{"formula": "Al2 In5 P7", "sg": "R3m", "xc": "HSE", "remark": "doubtful: it includes the strain energy of another functional's geometry", "E_form [eV per atom]": -0.4}
{"formula": "Y1 Zr3", "sg": "Pmm2", "xc": "LDA (VWN)", "remark": "doubtful: the average over energy may be far from the value at the Fermi level itself, and can even change the other way", "density of states within about 0.2 eV of the Fermi energy [states/eV per atom]": 0.988, "average Fermi velocity [10⁵ m/s]": 2.501}
{"formula": "C1 Ni3", "sg": "R-3c", "xc": "r²SCAN", "unit cell dimension a [angstrom]": 4.551, "length of lattice vector c [angstrom]": 12.82, "mass density [g/cm³]": 8.149, "mean nearest-neighbour (NN) spacing [angstrom]": 1.867, "minimum first-shell coordination distance d_min of Ni [angstrom]": 1.867, "largest Ni–ligand distance in the first coordination shell [angstrom]": 1.867, "experiment": "a = 4.583, c = 12.99 Å (trigonal); C1 Ni3 (trigonal, R-3c): density 7.957 g/cm³"}
{"formula": "Cu1 Li1 S4 Sc2", "sg": "I-42m", "xc": "HSE12", "min. optical phonon freq. at Γ (imag. as negative) [cm⁻¹]": 81.88}
{"formula": "Ruddlesden-Popper Ba2SnO4", "case": "+1% uniaxial strain along [001]", "xc": "GW (G0W0@HSE06)", "calculated band gap [eV]": 5.1}
{"formula": "ordered Hg0.4Zn0.6S", "sg": "R3m", "case": "+1% uniaxial strain along [11-20]", "xc": "SevenNet-l3i5 (machine-learned potential)", "strain energy [meV atom⁻¹]": 0.371, "uniaxial stress (+ tensile, − compressive) [GPa]": 0.519}
{"formula": "Ca1 Ni1 P2 Pd1", "sg": "I-4m2", "case": "+3.6% uniaxial strain along [001], other dimensions held", "xc": "PET-OMat-S (machine-learned potential)", "remark": "without LO-TO splitting", "ω_max(Γ) [cm⁻¹]": 322}
{"formula": "Al1 Au1", "sg": "Pnma", "xc": "HSE", "remark": "without LO-TO splitting", "ω_max(Γ) [cm⁻¹]": 348}